First-principles data

amorphous InGaZnO₄ (a-InGaZnO₄), O atom (neighbours Ga at 1.85 Å (which has 4 O), Ga at 1.85 Å (3 O), In at 2.14 Å (5 O); 2.66 Å from the defect) at an O vacancy (charge +1; the missing O was bonded to 1 In, 1 Ga and 1 Zn; nearest metals Zn at 1.9 Å, Ga at 2.0 Å, In at 2.6 Å, Ga at 2.6 Å and In at 2.9 Å) by HSE06 on r²SCAN geometries (remark: a learned potential made the glass; it may ionize in a larger cell; this form is never the stable one in HSE06) → Ns↑ − Ns↓ in the atom's PAW sphere 0.006 electrons, on-site p spin magnetisation within the PAW radius 0.047 electrons